DFT results

Formula & Space group & Functional & Result & experimental value \\
\hline
rhombohedral K4BeAs2 & R-3m & DFT-r2SCAN & crystal density 2.18 g/cm3; ΔE vs. competing phases -67 meV/atom; atomization energy per atom 2.41 eV/atom & - \\
monoclinic KCoO2 & P2_1 & r2SCAN+U & crystal density 3.52 g/cm3 & KCoO2 (tetragonal, P4/nmm): density = 3.65 g/cm³ (powder, directly measured, not X-ray density) \\